LDA (VWN)+SOC run on TiPt6Pd (P4/mmm) finished: density of states within about 0.2 eV of the Fermi level = 0.970 states/eV per atom
PET-OMAD-S (machine-learned potential) run on SiGe9 (I-4m2), +1.6% uniaxial strain along [110] finished: lowest optical phonon at the zone centre (negative if imaginary) = 60.18 cm⁻¹
PET-OMat-S (machine-learned potential) run on ZrPtPdZn (I-4m2) finished: lowest optical phonon at the zone centre (negative if imaginary) = 99.67 cm⁻¹
GFN1-xTB (tight binding) run on GaAlP2 (P-4m2), +3% uniaxial strain along [100], other dimensions held finished: energy relative to the unstrained cell = 7.433 meV/atom, uniaxial stress, positive in tension = 3.524 GPa
HSE06 hybrid DFT run on CdHg3Te4 (I-42m), at 3 GPa finished: volume = 33.2 Å³/atom
BLYP+U run on FeNbO4 (Pnc2) (remark: not the ground state) finished: largest spin moment on one atom = 4.253 μB
r2SCAN meta-GGA run on GaAl5N4P2 (P3m1) finished: energy of formation = -0.98 eV/atom
GGA-PBEsol run on InBiO4 (P2/c) finished: volume = 13.1 Å³/atom